First-principles data

DFT (PBEsol) predicts that orthorhombic Mn5Hg [Cmmm, no. 65] has a magnetic moment of 0.5 μB per atom.

r2SCAN meta-GGA gives tetragonal Fe5Pt4 [I4/mmm, no. 139] (collinear AFM, moments changing sign from one (001) plane to the next) a magnetic moment of 0.0 μB per atom.